Calculated properties

A Zr atom (bonded to 4 F, and to 2 O of the surface) of intact adsorbed ZrF4 on OH-terminated α-cristobalite SiO₂(101) bearing 4.9 single Si–OH groups per square nanometer (adsorbed at an areal density of 0.61/nm²) was studied in r2SCAN+rVV10, where its shortest Zr–F bond equals 1.89 Å, its maximum Zr–F bond length equals 1.98 Å, its shortest adsorbate–surface Zr–O distance equals 2.40 Å, its longest Zr–O bond length to the surface equals 2.41 Å and its vertical position with respect to the top non-H surface atom prior to adsorption equals 1.5 Å.
A surface Zr atom (bonded to 3 F and 4 O; 2.7 Å below the surface's top heavy atom; one of 3 alike) of fluorinated monoclinic ZrO₂(1̄11) with a surface F density of 18.0 × 10¹⁴ cm⁻² was studied in r2SCAN+rVV10 (remark: the surface is metastable, as it has a lower form), where its shortest Zr–F bond equals 2.02 Å, its maximum Zr–F bond length equals 2.20 Å, its shortest Zr–O bond equals 2.07 Å and its maximum Zr–O bond length equals 2.14 Å.